rhombohedral In<sub>2</sub>O<sub>3</sub>, Li<sub>In</sub> center, x_Li = 3.57% / DFT-r2SCAN / net spin magnetization integrated over the cell: 2 Bohr magnetons / largest single-site spin moment (m<sub>max</sub>): 0.211 Bohr magnetons
monoclinic MgCdS<sub>2</sub> (No. 8) / DFT-r2SCAN / bulk elastic modulus: 61 GPa
monoclinic HfZrSn<sub>2</sub>S<sub>8</sub> (No. 12), Br<sub>S</sub> center (next to 1 Hf, 1 Sn and 1 Zr), sublattice concentration 1/32 / PET-OMat-S (machine-learned potential) / substitution energy: -1.03 eV
Li2PtBr6 (P-31m), sheet, 1 layer / DFT (LDA) / electron affinity χ: 5.26 eV
monoclinic Cs<sub>2</sub>RbKCd<sub>4</sub>Sb<sub>4</sub> (No. 12) / DFT-PBEsol / atomic volume: 37.1 Å^3/atom
Zr2RuRh (Amm2) / PET-OMAD-S (machine-learned potential) / Voigt–Reuss–Hill shear modulus: 55.13 GPa / VRH-averaged elastic modulus E: 149.3 GPa / ω<sub>max</sub>(Γ) of the simulation cell: 233.8 1/cm / Poisson's ratio ν<sub>H</sub> in the Hill approximation: 0.354 / isotropic aggregate V<sub>P</sub>: 5.135 km s⁻¹ / v<sub>t</sub> (polycrystal): 2.441 km s⁻¹
orthorhombic InAlS<sub>2</sub>Se (No. 36) / PBEsol+D3 / calculated bandgap energy: 1.64 eV
monoclinic IrSbP (No. 14) / DFT-PBEsol / electron effective mass m*: 0.48 m0
PtPdSi (Pm), Co substituting for Pt (site 1 of 3), 1 in 12 / DFT-PBEsol / substitution energy: 0.60 eV
calcium titanate-type MgAl<sub>2</sub>O<sub>4</sub>, Mo<sub>Al</sub> center, sublattice concentration 1/12 / DFT-HSE06 / calculated max. energy gap near E<sub>F</sub>: 3.275 eV / calculated occupied-unoccupied gap: 3.275 eV / net spin magnetization integrated over the cell: 3 Bohr magnetons / largest single-site spin moment (m<sub>max</sub>): 1.850 Bohr magnetons
orthorhombic Cs<sub>4</sub>Cu<sub>3</sub>AgO<sub>4</sub> (No. 42) / MACE-MPA-0 (machine-learned potential) / bulk elastic modulus: 23 GPa
Sc2S3 (Fddd), Ni substituting for Sc (site 2 of 2), 1 in 16 / PBEsol+DMFT / largest lasting magnetic moment of any d shell in the paramagnetic regime: 0.993 Bohr magnetons / largest instantaneous d-electron local moment: 1.380 Bohr magnetons
cubic Rb<sub>2</sub>OsF<sub>6</sub> (No. 225) / DFT-r2SCAN / lattice parameter a: 8.597 Å
hexagonal AgIn (No. 191), Li<sub>Ag</sub> center, sublattice concentration 1/18 / SG4 (remark: doubtful: it includes the strain energy of another functional's geometry) / substitution energy: -0.50 eV
orthorhombic SrNiF<sub>4</sub> (No. 36), (010) face, 7.2 Å thick layer / DFT-r2SCAN (remark: not the ground state) / E<sub>surf</sub>: 0.44 J/m²
RhSbSe<sub>4</sub>, P<sub>Se</sub> center (next to 1 Rh and 2 Sb) in a sheet, sublattice concentration 1/24 / DFT-r2SCAN / substitution energy: 1.50 eV
tetragonal SrRh<sub>2</sub>Sn<sub>2</sub> (No. 129) / r2SCAN+SOC / calculated bandgap energy: 0.00 eV
A15 Nb3Ge (Pm-3n) / DFT-PBEsol / density of states within about 0.4 eV of the Fermi energy: 1.108 states/eV per atom
tetragonal Mg<sub>2</sub>NiIn<sub>8</sub> (No. 123), B<sub>i</sub> (q = 0) center, relative to the pure elements, supercell of 33 atoms / PET-OMat-S (machine-learned potential) / formation energy E<sub>f</sub>: 1.63 eV
orthorhombic CaTi<sub>2</sub>O<sub>4</sub> (No. 63), Cl<sub>O</sub> center (next to 2 Ca and 3 Ti), sublattice concentration 1/24 / DFT-HSE06 / density of states within about 0.4 eV of the Fermi energy: 0.119 states/eV per atom
monoclinic PdSO<sub>4</sub> (No. 15), vanadium-on-S substitution, sublattice concentration 1/8 / AM05 / net spin magnetization integrated over the cell: 0.958 Bohr magnetons / largest single-site spin moment (m<sub>max</sub>): 0.119 Bohr magnetons
trigonal Ni<sub>2</sub>AuCuSn<sub>4</sub> (No. 164), (10-10) face, 7.0 Å thick layer / GAM / vacuum work function: 3.95 eV
hexagonal TiAgIn (No. 194), (11-20) face, 9.3 Å thick layer / DFT-r2SCAN / mean NN distance: 2.808 Å / height difference between the highest and lowest nuclei in the film: 7.465 Å / shortest interatomic distance d<sub>min</sub>: 2.662 Å
YAu2GaAl (P4/nmm), neutral Y vacancy, 30-atom cell / DFT-r2SCAN / average outward movement of the atoms coordinating the defect site: 0.002 Å / maximum host-atom displacement Δr<sub>max</sub>: 0.092 Å